## InSb, interstitial B
HSE06 results
nearest-neighbour B–In distance, charge state +1: 2.17 angstrom

## AsIn, B-for-As substitution
DD-RSH-CAM results
remark: this charge state isn't settled
nearest-neighbour B–In distance, charge state 0: 2.26 angstrom
off-center distance of the B dopant, charge state 0: 0.02 angstrom
nearest-neighbour B–In distance, charge state -1: 2.27 angstrom
off-center distance of the B dopant, charge state -1: 0.01 angstrom
nearest-neighbour B–In distance, charge state -2: 2.26 angstrom
off-center distance of the B dopant, charge state -2: 0.03 angstrom

## InP, B-for-P substitution
HSE06 results
nearest-neighbour B–In distance, charge state 0: 2.26 angstrom
off-center distance of the B dopant, charge state 0: 0.09 angstrom
nearest-neighbour B–In distance, charge state -1: 2.26 angstrom
off-center distance of the B dopant, charge state -1: 0.04 angstrom
nearest-neighbour B–In distance, charge state -2: 2.24 angstrom
off-center distance of the B dopant, charge state -2: 0.03 angstrom